Computed values

[HSE06 ΔSCF on r2SCAN+rVV10 geometries] amorphous Al2O3 with 7.2 F per nm², surface Al atom (bonded to F and 4 O, and to O of the adsorbate; 1.8 Å below the adsorbate-free surface's top heavy atom) beside intact adsorbed CoCp(CO)2, coverage 0.90 per nm² (remark: its lab check passed, but had no case like this; one small patch, and a learned potential made the glass; the surface is metastable, as it has a lower form; a bond of the surface opens): ΔEB(Al 2p3/2) relative to the substrate line = 0.59 eV